Computed values

| Compound | Space group | Case | Method | Result |
|---|---|---|---|---|
| Hf2Ag intermetallic | I4/mmm | at a pressure of 1.5 GPa | rev-vdW-DF2 | min. optical phonon freq. at Γ (imag. as negative) 110.2 cm-1 |
| GeSi2O6 | C222 | (100) biaxial strain, ε = +1% | PET-OMat-S (machine-learned potential) | atomic volume 15.0 Å³/atom |
| Na2CuSbO4 | P-6m2 | - | DFT (PBE) | cell length a 3.618 Å; unit cell dimension c 10.12 Å; mass density 4.273 g/cm^3; average distance from each atom to its closest neighbor 2.078 Å |
| K2Ag2SeTe | P4mm | under biaxial strain of +2% in the (001) plane, other dimensions fixed | DFT (PBEsol) | average distance from each atom to its closest neighbor 3.026 Å; minimum first-shell distance around Se 2.818 Å; maximum first-shell Se–neighbour separation r_max 2.818 Å |